Simulation summary

- Al₅PdY (P4/mmm), neutral Pd monovacancy (V_Pd), 28 atoms per supercell: DFT-r2SCAN avg. 1NN radial relaxation around the defect (+ outward, − inward) -0.115 Å, largest displacement magnitude among host-lattice atoms 0.116 Å
- Mo2Se3Te (R3m), neutral Mo vacancy (next to 6 Se), 24-atom cell: r²SCAN+rVV10 avg. 1NN radial relaxation around the defect (+ outward, − inward) 0.006 Å, largest displacement magnitude among host-lattice atoms 0.051 Å
- NiBa₂Te₄O₁₀Cl₂ (P1̄), neutral O monovacancy (V_O) (site 1 of 5), 38 atoms per supercell: DFT-HSE06 avg. 1NN radial relaxation around the defect (+ outward, − inward) -0.263 Å, largest displacement magnitude among host-lattice atoms 0.389 Å
- Na2AgAsS4 (I-4), neutral Na-on-Ag antisite, 32-atom cell: DFT-r2SCAN avg. 1NN radial relaxation around the defect (+ outward, − inward) 0.026 Å, largest displacement magnitude among host-lattice atoms 1.004 Å
- ordered AlP₀.₅As₀.₂₅Sb₀.₂₅ (Amm2), neutral antisite Al on the Sb sublattice (Al_Sb), 32 atoms per supercell: DFT-r2SCAN avg. 1NN radial relaxation around the defect (+ outward, − inward) -0.061 Å, largest displacement magnitude among host-lattice atoms 0.390 Å
- Hg₂CdSeTe₂ (Cm), neutral Se monovacancy (V_Se), 36 atoms per supercell: DFT-PBEsol avg. 1NN radial relaxation around the defect (+ outward, − inward) -0.292 Å, largest displacement magnitude among host-lattice atoms 0.912 Å
- Ni₃ZrGe₂Si₂ (Pm), neutral antisite Si on the Ge sublattice (Si_Ge) (6-fold site), 32 atoms per supercell: DFT-r2SCAN avg. 1NN radial relaxation around the defect (+ outward, − inward) -0.061 Å, largest displacement magnitude among host-lattice atoms 0.937 Å
- Na₂GeHfSe₄ (P2/m), neutral Na monovacancy (V_Na) (site 2 of 2), 32 atoms per supercell: DFT-r2SCAN avg. 1NN radial relaxation around the defect (+ outward, − inward) 0.009 Å, largest displacement magnitude among host-lattice atoms 0.074 Å
- La3Pd4 (P21/m), neutral Pd vacancy (next to 6 La and 3 Pd), 28-atom cell: DFT-r2SCAN avg. 1NN radial relaxation around the defect (+ outward, − inward) -0.005 Å, largest displacement magnitude among host-lattice atoms 0.544 Å
- InGd₃O₆ (Cmc2₁), neutral antisite In on the Gd sublattice (In_Gd) (site 1 of 2), 40 atoms per supercell: DFT-PBEsol avg. 1NN radial relaxation around the defect (+ outward, − inward) -0.058 Å, largest displacement magnitude among host-lattice atoms 0.094 Å
- Pd₄ZrMg₃ (P4/mmm), neutral Mg monovacancy (V_Mg) (8-fold site), 32 atoms per supercell: DFT-r2SCAN avg. 1NN radial relaxation around the defect (+ outward, − inward) -0.089 Å, largest displacement magnitude among host-lattice atoms 0.105 Å
- YAuBi2 (P4/mmm), neutral Bi vacancy, 32-atom cell: DFT-r2SCAN avg. 1NN radial relaxation around the defect (+ outward, − inward) -0.134 Å, largest displacement magnitude among host-lattice atoms 0.418 Å
- PtRh₄Ru₅ (Pm), neutral antisite Ru on the Rh sublattice (Ru_Rh) (next to 2 Pt, 4 Rh and 6 Ru), 40 atoms per supercell: DFT-r2SCAN avg. 1NN radial relaxation around the defect (+ outward, − inward) -0.012 Å, largest displacement magnitude among host-lattice atoms 0.014 Å
- Sn₃ZnIr₄Sr₂ (P4̄m2), neutral Ir monovacancy (V_Ir) (site 2 of 3), 30 atoms per supercell: DFT-r2SCAN avg. 1NN radial relaxation around the defect (+ outward, − inward) -0.167 Å, largest displacement magnitude among host-lattice atoms 0.182 Å
- TiTa₂Si₃C₆ (P3m1), neutral antisite Si on the Ta sublattice (Si_Ta) (site 2 of 2), 36 atoms per supercell: DFT-r2SCAN avg. 1NN radial relaxation around the defect (+ outward, − inward) -0.160 Å, largest displacement magnitude among host-lattice atoms 0.235 Å
- Hf2Ti3Nb3C4 (P3m1), neutral Ti vacancy (site 1 of 3), 48-atom cell: DFT-r2SCAN avg. 1NN radial relaxation around the defect (+ outward, − inward) 0.055 Å, largest displacement magnitude among host-lattice atoms 0.089 Å
- Ta4B3Sn (P63/mmc), neutral B vacancy (site 2 of 2), 48-atom cell: DFT-r2SCAN avg. 1NN radial relaxation around the defect (+ outward, − inward) 0.000 Å, largest displacement magnitude among host-lattice atoms 0.075 Å
- Ti4Rh3 (R-3), neutral Ti vacancy (next to 7 Rh and 1 Ti), 28-atom cell: DFT-r2SCAN avg. 1NN radial relaxation around the defect (+ outward, − inward) -0.003 Å, largest displacement magnitude among host-lattice atoms 0.117 Å
- AuY₄AsSe₂ (P2/m), neutral Y monovacancy (V_Y) (next to 2 As, 1 Au and 3 Se), 32 atoms per supercell: DFT-r2SCAN avg. 1NN radial relaxation around the defect (+ outward, − inward) 0.010 Å, largest displacement magnitude among host-lattice atoms 0.128 Å
- GaHf₂C (R3̄m), neutral C monovacancy (V_C), 28 atoms per supercell: DFT-r2SCAN avg. 1NN radial relaxation around the defect (+ outward, − inward) 0.066 Å, largest displacement magnitude among host-lattice atoms 0.066 Å
- Ta₅HfC₆ (P4/mmm), neutral antisite Hf on the Ta sublattice (Hf_Ta) (site 2 of 3), 48 atoms per supercell: DFT-r2SCAN avg. 1NN radial relaxation around the defect (+ outward, − inward) 0.025 Å, largest displacement magnitude among host-lattice atoms 0.031 Å
- lithium chloride (F4̄3m), neutral Cl monovacancy (V_Cl), 54 atoms per supercell: DFT-r2SCAN avg. 1NN radial relaxation around the defect (+ outward, − inward) -0.092 Å, largest displacement magnitude among host-lattice atoms 0.092 Å
- Pt₇Sc₃Si₄ (P1̄), neutral Pt monovacancy (V_Pt) (next to 5 Pt, 4 Sc and 3 Si), 28 atoms per supercell: DFT-r2SCAN avg. 1NN radial relaxation around the defect (+ outward, − inward) -0.042 Å, largest displacement magnitude among host-lattice atoms 0.243 Å
- Al₃In₃P₅As (Pmm2), neutral antisite As on the P sublattice (As_P) (site 4 of 5), 24 atoms per supercell: DFT-r2SCAN avg. 1NN radial relaxation around the defect (+ outward, − inward) 0.056 Å, largest displacement magnitude among host-lattice atoms 0.059 Å